DFT results

r²SCAN+rVV10 run on GaN (wurtzite), Ca content 16.7% and Ti content 16.7% of cation sites, (0001) monodomain film, in-plane biaxial strain +2%, a single quasi-random Ga₃₂Ca₈Ti₈N₄₈ configuration (remark: not checked against measurements) finished: elastic stiffness constant C11 = 242 GPa, elastic stiffness constant C12 = 112 GPa, elastic stiffness constant C13 = 101 GPa, elastic stiffness constant C33 = 213 GPa, elastic stiffness constant C44 = 75 GPa
DFT-PBEsol run on beta-Ga2O3 (C2/m), As on O's site, threefold (two tetrahedral Ga neighbors) O site, charge -1, As relaxed off the site finished: As–Ga distance for the 2 nearest Ga atoms among the neighbors of As and of its initial site = 2.25 Å, As–Ga stretching force constant for the 2 nearest Ga atoms among the neighbors of As and of its initial site = 12.9 eV/Å², As–Ga distance for the 3rd nearest Ga atom among the neighbors of As and of its initial site = 2.25 Å, As–Ga stretching force constant for the 3rd nearest Ga among the neighbors of As and of its initial site = 13.7 eV/Å²